Task: estimate the Boltzmann equation in PET-MAD, on a structure that the potential relaxed and DFT didn't result for platinum hafnium oxide (PtHfO4) (Cmmm, No. 65) (temperature: 300).
Answer: coherence (tunnelling) conductivity normalised to total κL at 300 K (BTE, MLIP force constants) 0.30 %, fractional four-phonon scattering rate Γ4/Γ_tot of heat-carrying phonons at 300 K from the Boltzmann transport equation (BTE) using an ML interatomic potential 4.6 %, phonon mean free path at 50% cumulative lattice thermal conductivity at 300 K (BTE, machine-learning potential) 105.8 nm, lattice contribution to the a-axis thermal conductivity at 300 K (MLFF + BTE) 35.70 W/(m·K), b-axis lattice thermal conductivity at 300 K (machine-learned interatomic potential, phonon BTE) 26.87 W/(m·K) and lattice thermal conductivity along the c axis at 300 K (BTE, MLIP) 64.54 W/(m·K)